First-principles data

| crystal | symmetry | case | functional | remark | N↑ − N↓ in the atom's Voronoi cell [electrons] | local s-channel spin population (PAW-sphere projection) [electrons] | p-orbital spin population in the atom's PAW sphere [electrons] | Nd↑ − Nd↓ in the atom's PAW sphere [electrons] | f-orbital spin population in the atom's PAW sphere [electrons] |
|---|---|---|---|---|---|---|---|---|---|
| hexagonal lanthana | P-3m1 | iron substituting for lanthanum, charge +3, spin 2, about C1 symmetry, nucleus: La with 7 O at 2.31 to 2.71 Å, 6.01 Å from the atom with the most spin | hybrid DFT (HSE06) | this charge is never the stable one; a lower, rearranged state exists | 0.016 | 0.001 | 0.013 | -0.002 | 0.003 |